Task: estimate the HSE06 result for F incorporated on the O sublattice (F_O) in θ-Al₂O₃ (space group C2/m) (charge 0, spin 1/2, on the O site with 3 Al at a mean 1.79 Å, about Cs symmetry, nucleus: Al with 1 F at 1.81 Å and 5 O at 1.82 to 2.00 Å, 3.51 Å from the atom with the most spin) (remark: this charge is never the stable one; the isotropic part lacks core polarization).
Answer: isotropic ²⁷Al HFCC 39.9 MHz and ²⁷Al anisotropic hyperfine constant b (A∥ = a + 2b) 2.34 MHz

Q: What does PBEsol on HSE06 geometries give for Cl incorporated on the N sublattice (Cl_N) in wurtzite AlN (space group P6₃mc) (charge +1, spin 1/2, about Cs symmetry, nucleus: Al with 3 N at 1.85 to 1.87 Å, 1 Cl at 2.46 Å and 2 Al at 2.59 to 2.60 Å, with the most spin) (remark: the isotropic part lacks core polarization)?
A: The isotropic ²⁷Al HFCC is 252 MHz and the ²⁷Al anisotropic hyperfine constant b (A∥ = a + 2b) is 28.5 MHz.